DFT results

- BaGa2Se4 (I422, tetragonal): rev-vdW-DF2 formation energy from the elements -1.1 eV/atom
- RbP3O8 (P1, triclinic): r2SCAN meta-GGA electronic dielectric permittivity εel (r2SCAN meta-GGA) 2.03
- KMgVO4 (I-4, tetragonal): r2SCAN meta-GGA cell volume per atom 17 Å3/atom
- BaLaScHfO6 (R3, rhombohedral): HSE06 hybrid DFT cell volume per atom 14 Å3/atom
- Li2CrSiO4 (P-42c), double counting: following, kelvin: 600: PBEsol+DMFT at 600 K, paramagnetic DMFT gap in the paramagnetic phase 1.6 eV, largest PM-state long-lived site magnetic moment along one axis calculated with DMFT 3.8 μB, largest equal-time local moment along one axis in DMFT 3.87 μB
- Zr3Tl (Pm-3n, cubic): r2SCAN meta-GGA formation energy from the elements -0.2 eV/atom
- CsSr2Cl5 (Imm2, orthorhombic): r2SCAN+rVV10 formation energy from the elements -2.7 eV/atom
- Li3MoO4(O2) (Cmc21, orthorhombic): r2SCAN meta-GGA cell volume per atom 14 Å3/atom
- stannite CuZn2GaSe4 (I-42m): r2SCAN meta-GGA D_calc 5.41 g/cm^3, cohesion energy 3.18 eV/atom
- LuRhGe (Pnma): r2SCAN meta-GGA magnetic moment per atom 0.0 μB per atom
- Ni6Zn2CN (P4/mmm, tetragonal): r2SCAN meta-GGA incompressibility 215 GPa
- P4SeS5 (C2221): r2SCAN meta-GGA formation energy from the elements -0.1 eV/atom
- Li3ScIrO6 (C2, monoclinic): r2SCAN meta-GGA theoretical band gap Eg 0.7 eV
- CsCuH2 (Immm, orthorhombic): r2SCAN meta-GGA magnetic moment per atom 0.0 μB per atom
- CsBaLaWO6 (F-43m, cubic): HSE06 hybrid DFT theoretical band gap Eg 3.9 eV
- Cu2Mn3O8 (C2/m), compare: mixture: PBEsol against the same mixture energy above the competing phase assemblage at the GGA-PBEsol level 24 meV atom⁻¹
- ZnSi(OH)6 (R3, rhombohedral): r2SCAN+rVV10 D_calc 3.34 g/cm^3, energy relative to competing phases 39 meV atom⁻¹, cohesion energy 4.23 eV/atom
- YOsB (Pnma, orthorhombic), spin polarization neglected: r2SCAN meta-GGA D_calc 9.03 g/cm^3, cohesion energy 6.50 eV/atom, electronic DOS g(EF) 0.24 per eV per atom
- Li2CuGaP2 (P-4m2, tetragonal): G0W0 from r2SCAN, before the exciton theoretical G0W0 band gap without excitonic effects 1.22 eV
- Cr3O2F5 (C2/c, monoclinic): r2SCAN+U largest altermagnetic splitting between spin-up and spin-down bands 0.18 eV, avg. altermagnetic splitting ΔE_avg 0.027 eV, altermagnetic (AM) stabilisation energy ΔE = min(E_non-AM) − min(EAM) 1.3 meV per magnetic atom
- NaMn2N3 (C2, monoclinic): r2SCAN meta-GGA D_calc 5.10 g/cm^3, energy relative to competing phases 151 meV atom⁻¹, cohesion energy 3.96 eV/atom, electronic DOS g(EF) 0.13 per eV per atom
- Ba3PtI4 (P63/m, hexagonal): HSE06 hybrid DFT theoretical band gap Eg 0.9 eV
- Ca2NiWO6 (P21/c): r2SCAN+U theoretical band gap Eg 3.4 eV
- Sr2MnRuO6 (I4/m): r2SCAN+U cell volume per atom 12 Å3/atom